Formula	Space group	System	Method	Remark	Result
CeNO4	Cmcm	+1.5% uniaxial strain along [100]	DFT (PBE)	doubtful	density of electronic states g(E) within roughly 0.4 eV on either side of the Fermi level 0.768 states/eV per atom; DOS spin polarization near E_F 83.48 %
MnRuO4	#47	-2% biaxial strain in the (001) plane	DFT (PBEsol)	-	density of electronic states g(E) within roughly 0.4 eV on either side of the Fermi level 0.533 states/eV per atom; DOS spin polarization near E_F -0.57 %; maximum local spin moment 2.435 μ_B; E_strained − E_unstrained 16.18 meV/atom; average in-plane stress (σ_xx + σ_yy)/2 (tensile > 0) -12.85 GPa